* an isolated pair of neutral Mo and Xe atoms, lowest electronic state found, classical scattering by the repulsive part of the potential, by centre-of-mass energy: scalar-relativistic ωB97M-V (remark: not checked against measurements) diffusion cross-section Q⁽¹⁾ at E = 100 eV 5.79 Å², diffusion cross-section Q⁽¹⁾ at E = 300 eV 3.61 Å², diffusion cross-section Q⁽¹⁾ at E = 1000 eV 1.96 Å², diffusion cross-section Q⁽¹⁾ at E = 3000 eV 1.05 Å²
* two-atom system of uncharged Li and Co in free space, vs. Ecm, classical scattering on the repulsive part of V(r), lowest state found: scalar-relativistic r2SCAN (remark: not checked against measurements) diffusion cross-section Q⁽¹⁾ at E = 100 eV 1.42 Å², diffusion cross-section Q⁽¹⁾ at E = 300 eV 0.724 Å², diffusion cross-section Q⁽¹⁾ at E = 1000 eV 0.298 Å², diffusion cross-section Q⁽¹⁾ at E = 3000 eV 0.115 Å²
* two-atom system of uncharged Si and Hg in free space, vs. Ecm, classical scattering on the repulsive part of V(r), lowest state found: scalar-relativistic ωB97M-V (remark: not checked against measurements) diffusion cross-section Q⁽¹⁾ at E = 100 eV 4.11 Å², diffusion cross-section Q⁽¹⁾ at E = 300 eV 2.57 Å², diffusion cross-section Q⁽¹⁾ at E = 1000 eV 1.35 Å², diffusion cross-section Q⁽¹⁾ at E = 3000 eV 0.679 Å²
* two-atom system of uncharged Fe and Mo in free space, vs. Ecm, classical scattering on the repulsive part of V(r), lowest state found: scalar-relativistic PBE0 (remark: not checked against measurements) diffusion cross-section Q⁽¹⁾ at E = 100 eV 3.53 Å², diffusion cross-section Q⁽¹⁾ at E = 300 eV 2.32 Å², diffusion cross-section Q⁽¹⁾ at E = 1000 eV 1.35 Å², diffusion cross-section Q⁽¹⁾ at E = 3000 eV 0.714 Å²
* an isolated pair of neutral Ar and Ba atoms, lowest electronic state found, classical scattering by the repulsive part of the potential, by centre-of-mass energy: scalar-relativistic LDA (remark: not checked against measurements) diffusion cross-section Q⁽¹⁾ at E = 100 eV 5.08 Å², diffusion cross-section Q⁽¹⁾ at E = 300 eV 2.95 Å², diffusion cross-section Q⁽¹⁾ at E = 1000 eV 1.43 Å², diffusion cross-section Q⁽¹⁾ at E = 3000 eV 0.699 Å²
* two-atom system of uncharged Sr and Ir in free space, vs. Ecm, classical scattering on the repulsive part of V(r), lowest state found: scalar-relativistic LDA (remark: not checked against measurements) diffusion cross-section Q⁽¹⁾ at E = 100 eV 4.83 Å², diffusion cross-section Q⁽¹⁾ at E = 300 eV 3.25 Å², diffusion cross-section Q⁽¹⁾ at E = 1000 eV 1.90 Å², diffusion cross-section Q⁽¹⁾ at E = 3000 eV 1.05 Å²
* two-atom system of uncharged Ru and I in free space, vs. Ecm, classical scattering on the repulsive part of V(r), lowest state found: scalar-relativistic MP2 (remark: not checked against measurements) diffusion cross-section Q⁽¹⁾ at E = 100 eV 5.39 Å², diffusion cross-section Q⁽¹⁾ at E = 300 eV 3.52 Å², diffusion cross-section Q⁽¹⁾ at E = 1000 eV 1.96 Å², diffusion cross-section Q⁽¹⁾ at E = 3000 eV 1.07 Å²
* two-atom system of uncharged Kr and Te in free space, vs. Ecm, classical scattering on the repulsive part of V(r), lowest state found: scalar-relativistic ωB97M-V (remark: not checked against measurements) diffusion cross-section Q⁽¹⁾ at E = 100 eV 5.47 Å², diffusion cross-section Q⁽¹⁾ at E = 300 eV 3.35 Å², diffusion cross-section Q⁽¹⁾ at E = 1000 eV 1.83 Å², diffusion cross-section Q⁽¹⁾ at E = 3000 eV 0.954 Å²
* two-atom system of uncharged Cd and Xe in free space, vs. Ecm, classical scattering on the repulsive part of V(r), lowest state found: scalar-relativistic CCSD(T) (remark: not checked against measurements) diffusion cross-section Q⁽¹⁾ at E = 100 eV 5.69 Å², diffusion cross-section Q⁽¹⁾ at E = 300 eV 3.66 Å²
* an isolated pair of neutral Sb and La atoms, lowest electronic state found, classical scattering by the repulsive part of the potential, by centre-of-mass energy: scalar-relativistic CCSD(T) (remark: not checked against measurements; less sure, as one determinant describes the pair poorly) diffusion cross-section Q⁽¹⁾ at E = 1000 eV 2.15 Å², diffusion cross-section Q⁽¹⁾ at E = 3000 eV 1.14 Å²
* two-atom system of uncharged Mg and Ge in free space, vs. Ecm, classical scattering on the repulsive part of V(r), lowest state found: scalar-relativistic ωB97M-V (remark: not checked against measurements) diffusion cross-section Q⁽¹⁾ at E = 100 eV 3.03 Å², diffusion cross-section Q⁽¹⁾ at E = 300 eV 1.76 Å², diffusion cross-section Q⁽¹⁾ at E = 1000 eV 0.863 Å², diffusion cross-section Q⁽¹⁾ at E = 3000 eV 0.395 Å²
* two-atom system of uncharged Te and I in free space, vs. Ecm, classical scattering on the repulsive part of V(r), lowest state found: scalar-relativistic CCSD(T) (remark: not checked against measurements) diffusion cross-section Q⁽¹⁾ at E = 100 eV 6.14 Å², diffusion cross-section Q⁽¹⁾ at E = 300 eV 3.87 Å²
* two-atom system of uncharged P and Cu in free space, vs. Ecm, classical scattering on the repulsive part of V(r), lowest state found: scalar-relativistic r2SCAN (remark: not checked against measurements) diffusion cross-section Q⁽¹⁾ at E = 100 eV 2.89 Å², diffusion cross-section Q⁽¹⁾ at E = 300 eV 1.76 Å², diffusion cross-section Q⁽¹⁾ at E = 1000 eV 0.910 Å², diffusion cross-section Q⁽¹⁾ at E = 3000 eV 0.426 Å²
* an isolated pair of neutral Ne and La atoms, lowest electronic state found, classical scattering by the repulsive part of the potential, by centre-of-mass energy: scalar-relativistic Hartree-Fock (remark: not checked against measurements) diffusion cross-section Q⁽¹⁾ at E = 100 eV 3.57 Å², diffusion cross-section Q⁽¹⁾ at E = 300 eV 2.12 Å², diffusion cross-section Q⁽¹⁾ at E = 1000 eV 1.07 Å², diffusion cross-section Q⁽¹⁾ at E = 3000 eV 0.500 Å²
* two-atom system of uncharged Al and Rh in free space, vs. Ecm, classical scattering on the repulsive part of V(r), lowest state found: scalar-relativistic Hartree-Fock (remark: not checked against measurements) diffusion cross-section Q⁽¹⁾ at E = 100 eV 3.62 Å², diffusion cross-section Q⁽¹⁾ at E = 300 eV 2.19 Å², diffusion cross-section Q⁽¹⁾ at E = 1000 eV 1.09 Å², diffusion cross-section Q⁽¹⁾ at E = 3000 eV 0.522 Å²
* two-atom system of uncharged Rb and Hg in free space, vs. Ecm, classical scattering on the repulsive part of V(r), lowest state found: scalar-relativistic LDA (remark: not checked against measurements) diffusion cross-section Q⁽¹⁾ at E = 100 eV 5.35 Å², diffusion cross-section Q⁽¹⁾ at E = 300 eV 3.42 Å², diffusion cross-section Q⁽¹⁾ at E = 1000 eV 1.96 Å², diffusion cross-section Q⁽¹⁾ at E = 3000 eV 1.07 Å²
* two-atom system of uncharged Ba and W in free space, vs. Ecm, classical scattering on the repulsive part of V(r), lowest state found: scalar-relativistic ωB97M-V (remark: not checked against measurements) diffusion cross-section Q⁽¹⁾ at E = 100 eV 5.76 Å², diffusion cross-section Q⁽¹⁾ at E = 300 eV 3.77 Å², diffusion cross-section Q⁽¹⁾ at E = 1000 eV 2.17 Å², diffusion cross-section Q⁽¹⁾ at E = 3000 eV 1.22 Å²
* two-atom system of uncharged Pd and Os in free space, vs. Ecm, classical scattering on the repulsive part of V(r), lowest state found: scalar-relativistic MP2 (remark: not checked against measurements; less sure, as one determinant describes the pair poorly) diffusion cross-section Q⁽¹⁾ at E = 100 eV 4.97 Å²
* an isolated pair of neutral Si and Pt atoms, lowest electronic state found, classical scattering by the repulsive part of the potential, by centre-of-mass energy: scalar-relativistic ωB97M-V (remark: not checked against measurements) diffusion cross-section Q⁽¹⁾ at E = 100 eV 3.91 Å², diffusion cross-section Q⁽¹⁾ at E = 300 eV 2.48 Å², diffusion cross-section Q⁽¹⁾ at E = 1000 eV 1.31 Å², diffusion cross-section Q⁽¹⁾ at E = 3000 eV 0.664 Å²
* two-atom system of uncharged F and Mo in free space, vs. Ecm, classical scattering on the repulsive part of V(r), lowest state found: scalar-relativistic ωB97M-V (remark: not checked against measurements) diffusion cross-section Q⁽¹⁾ at E = 100 eV 2.67 Å², diffusion cross-section Q⁽¹⁾ at E = 300 eV 1.64 Å², diffusion cross-section Q⁽¹⁾ at E = 1000 eV 0.851 Å², diffusion cross-section Q⁽¹⁾ at E = 3000 eV 0.389 Å²
* an isolated pair of neutral Mg and Tl atoms, lowest electronic state found, classical scattering by the repulsive part of the potential, by centre-of-mass energy: scalar-relativistic CCSD(T) (remark: not checked against measurements) diffusion cross-section Q⁽¹⁾ at E = 100 eV 4.08 Å², diffusion cross-section Q⁽¹⁾ at E = 300 eV 2.49 Å², diffusion cross-section Q⁽¹⁾ at E = 1000 eV 1.27 Å²
* two-atom system of uncharged F and Ir in free space, vs. Ecm, classical scattering on the repulsive part of V(r), lowest state found: scalar-relativistic Hartree-Fock (remark: not checked against measurements) diffusion cross-section Q⁽¹⁾ at E = 100 eV 3.06 Å², diffusion cross-section Q⁽¹⁾ at E = 300 eV 1.88 Å², diffusion cross-section Q⁽¹⁾ at E = 1000 eV 1.00 Å², diffusion cross-section Q⁽¹⁾ at E = 3000 eV 0.496 Å²
* an isolated pair of neutral Se and Cd atoms, lowest electronic state found, classical scattering by the repulsive part of the potential, by centre-of-mass energy: scalar-relativistic r2SCAN (remark: not checked against measurements) diffusion cross-section Q⁽¹⁾ at E = 100 eV 4.56 Å², diffusion cross-section Q⁽¹⁾ at E = 300 eV 2.96 Å², diffusion cross-section Q⁽¹⁾ at E = 1000 eV 1.67 Å², diffusion cross-section Q⁽¹⁾ at E = 3000 eV 0.870 Å²
* two-atom system of uncharged Te and Tl in free space, vs. Ecm, classical scattering on the repulsive part of V(r), lowest state found: scalar-relativistic LDA (remark: not checked against measurements) diffusion cross-section Q⁽¹⁾ at E = 100 eV 5.89 Å², diffusion cross-section Q⁽¹⁾ at E = 300 eV 3.93 Å², diffusion cross-section Q⁽¹⁾ at E = 1000 eV 2.31 Å², diffusion cross-section Q⁽¹⁾ at E = 3000 eV 1.29 Å²